Q: What does r2SCAN-D4/SMD//B3LYP-D4 give for the aqueous reaction with reactants HOCl and GeH<sub>2</sub>(SiH<sub>3</sub>)<sub>2</sub> and products HCl and GeH<sub>2</sub>(SiH<sub>3</sub>)(OSiH<sub>3</sub>) (undissociated molecules at 1 mol/L in pure water, no explicit solvent) (remark: checked against only a few measurements)?
A: The free-energy change ΔG from reactants to products at 25 °C is -326.1 kJ mol⁻¹.

Q: What does r2SCAN+rVV10//rev-vdW-DF2 give for the reaction Ta(N(CH3)2)5(g) + 49/2 SiH2Cl2(g) → TaSi2(s) + 4 SiHCl3(g) + 37/2 SiCl2(g) + 10 H2(g) + 10 CH4(g) + 5 NH3(g) (remark: this method missed its lab check, putting depositions too far uphill)?
A: The ΔE<sub>elec</sub> of reaction is 20.75 eV, the Gibbs free energy change at 200 °C for gaseous reactants and products each at 1 bar is 5.74 eV, the Gibbs free energy change at 300 °C for gaseous reactants and products each at 1 bar is 2.65 eV and the Gibbs free energy change at 400 °C for gaseous reactants and products each at 1 bar is -0.42 eV.

Task: estimate the r2SCAN-D4//ωB97X-D3(BJ) result for the gas-phase dissociative ionization e⁻ + Rh(acac)(chd) → Rh(chd) + acac⁺ (rearranged) + 2 e⁻ (acac: acetylacetonato, chd: 1,3-cyclohexadiene) (remark: not checked against measurements).
Answer: thermochemical threshold at 0 K 13.12 eV

Task: estimate the binary-encounter-Bethe (BEB) theory on Hartree-Fock orbitals with an ωB97M-V threshold result for gaseous GeCl2(OtBu) (name: (tert-butoxo)dichlorogermanium) (remark: not checked against measurements).
Answer: peak electron-impact TICS 20.2 Å² and electron energy at the ionization cross section maximum 76 eV

Task: estimate the r²SCAN result for an O atom (bonded to 2 In and 1 Zn; 3.50 Å from the defect) at an O vacancy holding two H (charge +2; as one H on metal and a hydroxyl; the missing O was bonded to 1 In and 3 Zn; nearest metals Zn at 1.9 Å, In at 1.9 Å, Zn at 2.0 Å, Zn at 3.1 Å and Zn at 3.2 Å) in a-InGaZnO<sub>4</sub> at a low density of 4.75 g/cm³ (remark: such values missed their lab check; a learned potential made the glass).
Answer: electric quadrupole coupling constant C_Q of the O-17 nucleus -4.61 MHz and EFG asymmetry parameter η 0.69

Q: What does HSE give for interstitial zinc diffusion in Si (path: the lowest for long-range travel, charge +2)?
A: The diffusion energy barrier is 0.42 eV.

Q: What does ωB97X-D3(BJ) give for the transition state of the gas-phase ligand exchange Rh(acac)(cod) + Al(CH3)3 → Rh(CH3)(cod) + Al(acac)(CH3)2 (singlet path, step 2 of 2; acac: acetylacetonate, cod: 1,5-cyclooctadiene)?
A: The abs(ν<sub>imag</sub>) is 72 cm-1, the additional inter-reactant Rh–Al bond distance is 2.61 Å, the order of the additional rhodium-aluminum bond between the two reacting species from Mayer analysis is 0.24 and the net charge of the first reactant fragment from Hirshfeld population analysis is 0.23 e.

Q: What does r2SCAN+rVV10 give for W<sub>Ga</sub> in GaSb?
A: The W–Sb nearest-neighbour bond length for charge +1 is 2.67 Å and the displacement of W from the lattice site in charge state +1 is 0.11 Å.